DFT results

Calculations on the aqueous deprotonation reaction [Ce(HO2)2(H2O)5]⁺ → [Ce(HO2)2(OH)(H2O)4] + H⁺ (ligand, in any protonation state: peroxide) with r²SCAN-D4/SMD//B3LYP-D4 with no outer waters and a literature proton hydration energy (remark: the same calculation in ωB97M-V/SMD missed its lab check; the method's mean absolute error on like measurements is 4.0 log units; Ce's f orbital was held fixed, which can move it by several kJ/mol) yield a pKa at 25 °C of 14.3. Calculations on the aqueous equilibrium [WO2(C3H3O4)(OH)(H2O)] ⇌ [WO2(C3H2O4)(OH)(H2O)]⁻ + H⁺ (ligand, in any protonation state: malonate) with r²SCAN-D4/SMD//B3LYP-D4 with 12 explicit outer waters (remark: the same calculation in ωB97M-V/SMD missed its lab check; the method's mean absolute error on like measurements is 2.6 log units) yield a pKa at 25 °C of -2.8. With r²SCAN-D4/SMD//B3LYP-D4 with no outer waters and a literature proton hydration energy, we obtain for the ionization of [Co(C6H5N3)(H2O)5]²⁺ in water to H⁺ and the conjugate base [Co(C6H4N3)(H2O)5]⁺ (ligand, in any protonation state: benzotriazole) (remark: the same calculation in ωB97M-V/SMD missed its lab check; the method's mean absolute error on like measurements is 4.0 log units) a pKa at 25 °C of 4.9. With ωB97M-V/SMD//B3LYP-D4 with 12 explicit outer waters plus a DLPNO-CCSD(T) correction found without them, we obtain for the aqueous equilibrium [Pd(NH3)3(H2O)]²⁺ ⇌ [Pd(NH3)3(OH)]⁺ + H⁺ (remark: the same calculation in ωB97M-V/SMD missed its lab check; the method's mean absolute error on like measurements is 1.9 log units) a pKa at 25 °C of 4.7. Calculations on the aqueous equilibrium [Ru(C2H4NO2)(H2O)4]²⁺ ⇌ [Ru(C2H4NO2)(OH)(H2O)3]⁺ + H⁺ (ligand, in any protonation state: glycinate) with ωB97M-V/C-PCM//B3LYP-D4 with no outer waters and a literature proton hydration energy (remark: the same calculation in ωB97M-V/SMD missed its lab check) yield a pKa at 25 °C of -7.6. Calculations on the reaction [GeCl2(OH)2(H2O)](aq) ⇌ [GeCl2(OH)3]⁻(aq) + H⁺(aq) with ωB97M-V/SMD//B3LYP-D4 with no outer waters and a literature proton hydration energy (remark: this method missed its lab check; the method's mean absolute error on like measurements is 4.1 log units) yield a pKa at 25 °C of -4.1 and a standard Gibbs energy of reaction at 25 °C of -23.5 kJ/mol. With ωB97M-V/SMD//B3LYP-D4 with no outer waters and a literature proton hydration energy, we obtain for the aqueous deprotonation reaction [Mo(OH)2(H2O)4]⁺ → [Mo(OH)3(H2O)3] + H⁺ (remark: this method missed its lab check; the method's mean absolute error on like measurements is 4.1 log units) a pKa at 25 °C of 7.4 and a standard Gibbs energy of reaction at 25 °C of 42.4 kJ/mol. Calculations on the aqueous deprotonation step [TeOF(OH)4]⁻ → [TeO2F(OH)3]²⁻ + H⁺ with PBE0-D3(BJ)/SMD//B3LYP-D4 with no outer waters and a literature proton hydration energy (remark: the same calculation in ωB97M-V/SMD missed its lab check; the method's mean absolute error on like measurements is 4.1 log units) yield a pKa at 25 °C of 15.7. With DLPNO-CCSD(T)/CBS//B3LYP-D4 plus ωB97M-V/SMD solvation with no outer waters and a literature proton hydration energy, we obtain for C3H5O3⁻ = C3H4O3²⁻ + H⁺ in water (ligand, in any protonation state: L-lactate) (remark: the same calculation in ωB97M-V/SMD missed its lab check; the method's mean absolute error on like measurements is 3.2 log units) a pKa at 25 °C of 28.3. With ωB97M-V/SMD//B3LYP-D4 with 12 explicit outer waters plus a DLPNO-CCSD(T) correction found without them, we obtain for the dissociation of aqueous [Pb(OH)2(H2O)2] into [Pb(OH)3]⁻, H⁺ and H2O (remark: the same calculation in ωB97M-V/SMD missed its lab check; the method's mean absolute error on like measurements is 1.9 log units) a pKa at 25 °C of 11.9. With r²SCAN-D4/SMD//B3LYP-D4 with 12 explicit outer waters, we obtain for the aqueous equilibrium [LaF5(H2O)]²⁻ ⇌ [LaF5(OH)]³⁻ + H⁺ (remark: the same calculation in ωB97M-V/SMD missed its lab check; the method's mean absolute error on like measurements is 2.6 log units) a pKa at 25 °C of 10.9. Calculations on the aqueous equilibrium [Pt(OH)2(H2O)2] ⇌ [Pt(OH)3(H2O)]⁻ + H⁺ with ωB97M-V/SMD//B3LYP-D4 with 12 explicit outer waters plus a DLPNO-CCSD(T) correction found without them (remark: the same calculation in ωB97M-V/SMD missed its lab check; the method's mean absolute error on like measurements is 1.9 log units) yield a pKa at 25 °C of 8.5. With PBE0-D3(BJ)/SMD//B3LYP-D4 with no outer waters and a literature proton hydration energy, we obtain for the acid-base equilibrium [Ge(C2H4NO2)(OH)4]⁻ + H2O ⇌ H⁺ + [Ge(C2H4NO2)(OH)5]²⁻ in water (ligand, in any protonation state: glycinate) (remark: the same calculation in ωB97M-V/SMD missed its lab check; the method's mean absolute error on like measurements is 4.1 log units) a pKa at 25 °C of 21.1. Calculations on [Mn(H2O)6]³⁺(aq) ⇌ [Mn(OH)(H2O)5]²⁺(aq) + H⁺(aq) with LC-ωPBE-D3(BJ)/SMD//B3LYP-D4 with no outer waters and a literature proton hydration energy (remark: the same calculation in ωB97M-V/SMD missed its lab check; the method's mean absolute error on like measurements is 4.1 log units) yield a pKa at 25 °C of -11.5. Calculations on the reaction [Zn(SO4)(H2O)5](aq) ⇌ [Zn(SO4)(OH)(H2O)4]⁻(aq) + H⁺(aq) (ligand, in any protonation state: sulfate) with DLPNO-CCSD(T)/CBS//B3LYP-D4 plus ωB97M-V/SMD solvation with no outer waters and a literature proton hydration energy (remark: the same calculation in ωB97M-V/SMD missed its lab check; the method's mean absolute error on like measurements is 4.4 log units) yield a pKa at 25 °C of 12.1. With ωB97M-V/SMD//B3LYP-D4 with 12 explicit outer waters, we obtain for the aqueous equilibrium [Ce(C2H3O2)(H2O)7]²⁺ ⇌ [Ce(C2H3O2)(OH)(H2O)5]⁺ + H2O + H⁺ (ligand, in any protonation state: acetate) (remark: this method missed its lab check; the method's mean absolute error on like measurements is 1.6 log units) a pKa at 25 °C of 7.3 and a standard Gibbs energy of reaction at 25 °C of 41.9 kJ/mol. With ωB97M-V/SMD//B3LYP-D4 with 12 explicit outer waters, we obtain for the aqueous equilibrium CH6N⁺ ⇌ CH5N + H⁺ (ligand, in any protonation state: methylamine) (remark: the method's mean absolute error on like measurements is 1.1 log units) a pKa at 25 °C of 9.9 and a standard Gibbs energy of reaction at 25 °C of 56.4 kJ/mol. Calculations on the dissociation of aqueous [SnCl2(H2O)2] into [SnCl2(OH)]⁻, H⁺ and H2O with r²SCAN-D4/SMD//B3LYP-D4 with 12 explicit outer waters (remark: the same calculation in ωB97M-V/SMD missed its lab check; the method's mean absolute error on like measurements is 2.6 log units) yield a pKa at 25 °C of -1.3. Calculations on the acid-base equilibrium [WO3(H3SiO4)]⁻ + H2O ⇌ H⁺ + [WO3(H2SiO4)(H2O)]²⁻ in water (ligand, in any protonation state: silicate) with PBE0-D3(BJ)/SMD//B3LYP-D4 with 12 explicit outer waters (remark: the same calculation in ωB97M-V/SMD missed its lab check; the method's mean absolute error on like measurements is 2.2 log units) yield a pKa at 25 °C of 16.2. With LC-ωPBE-D3(BJ)/SMD//B3LYP-D4 with no outer waters and a literature proton hydration energy, we obtain for the aqueous equilibrium [Al(OH)(H2O)5]²⁺ ⇌ [Al(OH)2(H2O)3]⁺ + H2O + H⁺ (remark: the same calculation in ωB97M-V/SMD missed its lab check; the method's mean absolute error on like measurements is 4.1 log units) a pKa at 25 °C of 1.3. Calculations on the ionization of [Ru(CH3N5)(OH)(H2O)4]²⁺ in water to H⁺ and the conjugate base [Ru(CH3N5)(OH)2(H2O)3]⁺ (ligand, in any protonation state: 5-aminotetrazolate) with LC-ωPBE-D3(BJ)/SMD//B3LYP-D4 with no outer waters and a literature proton hydration energy (remark: the same calculation in ωB97M-V/SMD missed its lab check; the method's mean absolute error on like measurements is 4.1 log units) yield a pKa at 25 °C of 1.1. With DLPNO-CCSD(T)/CBS//B3LYP-D4 plus ωB97M-V/SMD solvation with no outer waters and a literature proton hydration energy, we obtain for the aqueous equilibrium [As(H2PO4)(OH)2] ⇌ [As(HPO4)(OH)2]⁻ + H⁺ (ligand, in any protonation state: phosphate) (remark: the same calculation in ωB97M-V/SMD missed its lab check; the method's mean absolute error on like measurements is 4.4 log units) a pKa at 25 °C of 2.4. With ωB97M-V/C-PCM//B3LYP-D4 with no outer waters and a literature proton hydration energy, we obtain for the reaction CH4N5⁺(aq) ⇌ CH3N5(aq) + H⁺(aq) (ligand, in any protonation state: 5-aminotetrazolate) (remark: the same calculation in ωB97M-V/SMD missed its lab check) a pKa at 25 °C of -4.0. Calculations on the dissociation of aqueous [TeO(OH)2(H2O)2] into [TeO2(OH)(H2O)]⁻, H⁺ and H2O with ωB97M-V/SMD//B3LYP-D4 with 12 explicit outer waters (remark: this method missed its lab check; the method's mean absolute error on like measurements is 1.6 log units) yield a pKa at 25 °C of 6.0 and a standard Gibbs energy of reaction at 25 °C of 34.4 kJ/mol. With PBE0-D3(BJ)/SMD//B3LYP-D4 with 12 explicit outer waters, we obtain for the aqueous equilibrium [SiF(OH)4]⁻ ⇌ [SiO2F(OH)]²⁻ + H2O + H⁺ (remark: the same calculation in ωB97M-V/SMD missed its lab check; the method's mean absolute error on like measurements is 2.2 log units) a pKa at 25 °C of 6.6. With PBE0-D3(BJ)/SMD//B3LYP-D4 with no outer waters and a literature proton hydration energy, we obtain for the aqueous equilibrium [PbF2(H2O)] ⇌ [PbF2(OH)]⁻ + H⁺ (remark: the same calculation in ωB97M-V/SMD missed its lab check; the method's mean absolute error on like measurements is 4.1 log units) a pKa at 25 °C of 12.5. Calculations on the aqueous equilibrium [WO2(C2H4O2)(OH)2(H2O)] ⇌ [WO2(C2H3O2)(OH)2(H2O)]⁻ + H⁺ (ligand, in any protonation state: acetate) with r²SCAN-D4/SMD//B3LYP-D4 with 12 explicit outer waters (remark: the same calculation in ωB97M-V/SMD missed its lab check; the method's mean absolute error on like measurements is 2.6 log units) yield a pKa at 25 °C of 1.0. Calculations on the aqueous deprotonation step [WO2(C2O4)(OH)(H2O)]⁻ → [WO2(C2O4)(OH)2]²⁻ + H⁺ (ligand, in any protonation state: oxalate) with ωB97M-V/SMD//B3LYP-D4 with no outer waters and a literature proton hydration energy (remark: this method missed its lab check; the method's mean absolute error on like measurements is 4.1 log units) yield a pKa at 25 °C of 3.0 and a standard Gibbs energy of reaction at 25 °C of 17.4 kJ/mol. With r²SCAN-D4/SMD//B3LYP-D4 with 12 explicit outer waters, we obtain for the ionization of [Cr(H2PO4)(H2O)5]²⁺ in water to H⁺ and the conjugate base [Cr(HPO4)(H2O)5]⁺ (ligand, in any protonation state: phosphate) (remark: the same calculation in ωB97M-V/SMD missed its lab check; the method's mean absolute error on like measurements is 2.6 log units) a pKa at 25 °C of -3.8. With DLPNO-CCSD(T)/CBS//B3LYP-D4 plus ωB97M-V/SMD solvation with no outer waters and a literature proton hydration energy, we obtain for the ionization equilibrium C5H9NO4 ⇌ H⁺ + C5H8NO4⁻ (aqueous) (ligand, in any protonation state: L-glutamate) (remark: the same calculation in ωB97M-V/SMD missed its lab check; the method's mean absolute error on like measurements is 3.2 log units) a pKa at 25 °C of 6.0. Calculations on the acid-base equilibrium [TeOF5]⁻ + H2O ⇌ H⁺ + [TeOF5(OH)]²⁻ in water with ωB97M-V/SMD//B3LYP-D4 with 12 explicit outer waters (remark: this method missed its lab check; the method's mean absolute error on like measurements is 1.6 log units) yield a pKa at 25 °C of 8.0 and a standard Gibbs energy of reaction at 25 °C of 45.6 kJ/mol. With ωB97M-V/C-PCM//B3LYP-D4 with no outer waters and a literature proton hydration energy, we obtain for the aqueous equilibrium [La(NH3)(H2O)7]³⁺ + H2O ⇌ [La(NH3)(OH)(H2O)7]²⁺ + H⁺ (remark: the same calculation in ωB97M-V/SMD missed its lab check) a pKa at 25 °C of 3.8.